Simulation summary

crystalline InGaZnO4 (R3m) containing 4.9×10²⁰ cm⁻³ of substitutional Nb on 4% of the Ga positions, crystal with Ga and Zn in separate layers, periodic array of neutral dopants, at the undoped r2SCAN lattice, site symmetry m, no spin-orbit coupling by TASK on r2SCAN geometries (remark: not checked against measurements) -> mean energy of the third-lowest Nb d level in the conduction band (above the valence band edge) 4.74 eV, bottom of the third-lowest Nb d level in the conduction band (above the valence band edge) 4.61 eV, top of the third-lowest Nb d level in the conduction band (above the valence band edge) 4.93 eV, filling of the third-lowest Nb d level in the conduction band 0.0 %, share on Nb of the third-lowest Nb d level in the conduction band 54 %